Calculations on the (F_O–Si_Zr) defect complex in monoclinic ZrO2 (P2_1/c, no. 14) (charge 0, spin 1/2, on the O site with 4 Zr at a mean 2.21 Å, about C1 symmetry, nucleus: Zr with 7 O at 2.05 to 2.28 Å, 3.43 Å from the atom with the most spin) with PBEsol on HSE06 geometries (remark: this charge is never the stable one; the isotropic part lacks core polarization) yield a b(⁹¹Zr) (axial hf coupling, A∥ = a + 2b) of -1.27 MHz.